First-principles data

## TiHf4Po2 [I4/mmm]
r2SCAN+D4 results
remark: the magnetic order is undecided
magnetic moment per atom: 0.00 μB/atom

## CdPbI4 [P21/c]
r2SCAN+rVV10 results
magnetic moment per atom: 0.00 μB/atom